| Crystal | System | Method | Result |
|---|---|---|---|
| [Ag(C$_2$O$_4$)(OH)]2- in aqueous media | linear, singlet, ligand bound by 1 carboxyl O; ligand, in any protonation state: oxalate | ωB97M-V/SMD//B3LYP-D4 with no outer waters | intrinsic atomic orbital partial charge on silver 0.64 e; Knizia IAO charge on the oxalate ligand -1.83 e; IAO charge on the hydroxide ligand -0.81 e; IAO charge on the most positive H 0.365 e |
| [Ag(CH$_2$N$_5$)(OH)]⁻ in aqueous solution | linear, singlet, ligand bound by 1 ring N; ligand, in any protonation state: 5-aminotetrazolate | ωB97M-V/SMD//B3LYP-D4 with no outer waters | intrinsic atomic orbital partial charge on silver 0.63 e; intrinsic atomic orbital charge on the 5-aminotetrazolate ligand -0.82 e; IAO charge on the hydroxide ligand -0.81 e; IAO charge on the most positive H 0.366 e |